tetragonal (P42/nmc) ZrO2 with Sr on 6.25% of the cation sites and compensating vacancies on 3.12% of the O sites, with the dopants filling adjacent cation planes in turn, normal to the polar phase's c axis, stress-free, Zr30Sr2O62 cell
functional: r2SCAN
remark: not checked against measurements; the tetragonal cell is distorted, and is tetragonal only on average
calculated band gap (counting any defect levels): 4.21 eV

monoclinic (P21/c) Hf0.5Zr0.5O2 with La on 6.25% of the cation sites, Ga on 6.25% of the cation sites and compensating vacancies on 3.12% of the O sites, stress-free, one quasi-random Hf14Zr14La2Ga2O62 cell
functional: LDA
remark: not checked against measurements
calculated band gap (counting any defect levels): 3.77 eV